First-principles data

When CoNi2Sn4 (C2/m) is calculated with LDA, the N(E) within ~0.2 eV of E_F is 0.579 states/eV per atom.

When the (10-10) surface of Mg2Ge (magnesium germanide) (P-62m) (12.3 Å thick film) is calculated with HSE12, the N(E) within ~0.2 eV of E_F is 0.174 states/eV per atom.

When the (110) surface of GdPtSi (I41md) (7.2 Å film) is calculated with HSE06, the N(E) within ~0.2 eV of E_F is 0.417 states/eV per atom, the spin polarization ratio near the Fermi energy is 14.73 % and the highest spin magnetic moment among all atomic sites is 7.151 μ_B.

We ran PBEsol on the AuPdScZn (110) surface (F-43m) (11.3 Å thick film) (remark: doubtful: the k-mesh, or the interpolation on it, may be too coarse) and found that its N(E) within ~0.2 eV of E_F is 0.586 states/eV per atom.

When VMo6 (R-3m) is calculated with r²SCAN, the N(E) within ~0.2 eV of E_F is 0.498 states/eV per atom.

When CuNiTa (P-6m2) is calculated with r²SCAN, the N(E) within ~0.2 eV of E_F is 0.668 states/eV per atom and the average v_F is 4.602 10⁵ m/s.

We ran PBEsol on the NbRu3Ti2 (101) surface (P4/mmm) (8.7 Å thick film) and found that its N(E) within ~0.2 eV of E_F is 0.760 states/eV per atom.

When AsLaPt (I41md) is calculated with HSE06, the N(E) within ~0.2 eV of E_F is 0.274 states/eV per atom.

When the AsSc4Te4 (010) surface (C2/m) (8.0 Å thick film) is calculated with r²SCAN, the N(E) within ~0.2 eV of E_F is 0.503 states/eV per atom.

We ran vdW-DF on the (11-20) surface of Zr2PbC (P63/mmc) (5.1 Å film) (remark: doubtful) and found that its N(E) within ~0.2 eV of E_F is 0.645 states/eV per atom.

We ran PBEsol on the (010) surface of Sc6NiGa5 (Cmmm) (6.9 Å film) and found that its N(E) within ~0.2 eV of E_F is 0.915 states/eV per atom.

We ran r²SCAN on C2Hf3N (P-3m1) and found that its N(E) within ~0.2 eV of E_F is 0.148 states/eV per atom.

When the Cu2Mg4Y3 (100) surface (C2/m) (7.7 Å thick film) is calculated with r²SCAN (remark: doubtful), the N(E) within ~0.2 eV of E_F is 0.825 states/eV per atom.

When the (101) surface of Ti6CSb2 (Fm-3m) (19.1 Å film) is calculated with HSE06, the N(E) within ~0.2 eV of E_F is 0.623 states/eV per atom.

When the NbNiSi2Zr (100) surface (C2/m) (8.7 Å thick film) is calculated with r2SCAN-L, the N(E) within ~0.2 eV of E_F is 0.743 states/eV per atom.

When Fr2RbSb (P63/mmc) is calculated with PBEsol, the N(E) within ~0.2 eV of E_F is 0.486 states/eV per atom, the G_VRH is 4.92 GPa, the E_Hill is 12.77 GPa, the elastic tensor component C11 is 17.62 GPa, the elastic tensor component C12 is 9.00 GPa and the elastic tensor component C13 is 5.07 GPa.